{"formula": "orthorhombic HfTiSi4(110)", "sg": "F222", "case": "t_film = 4.2 Å", "xc": "SevenNet-l3i5 (machine-learned potential)", "surface energy [J/m²]": 1.91}
{"formula": "alpha-LiSiNO(100)", "case": "t_film = 13.1 Å", "xc": "CHGNet 0.3.0 (machine-learned potential)", "surface energy [J/m²]": 1.20}
{"formula": "NiO", "sg": "Fm-3m", "case": "(110) surface, 7.3 Å film", "xc": "MACE-MPA-0 (machine-learned potential)", "remark": "not the ground state", "surface energy [J/m²]": 2.18}
{"formula": "hexagonal NaAuTe(11-20)", "sg": "P63/mmc", "case": "t_film = 7.1 Å", "xc": "PET-OMat-S (machine-learned potential)", "surface energy [J/m²]": 0.15}